TeSO₆ (C2/m); HSE; calculated energy gap: 2.3 eV
orthorhombic perovskite calcium zirconium oxide; evGW0; calculated energy gap: 6.6 eV
Ta₄Ca₃O₁₂F₂ (R3̄m); HSE; calculated energy gap: 5.1 eV
HgMgSeS (R3m); HSE; calculated energy gap: 1.2 eV